gaseous NbF4(NCO) (name: tetrafluoro(isocyanato)niobium) was studied in binary-encounter-Bethe (BEB) theory on G0W0 levels//ωB97X-D3(BJ) (remark: not checked against measurements), where its peak electron-impact TICS equals 12.8 Å² and its electron energy at the peak of the ionisation cross section equals 108 eV.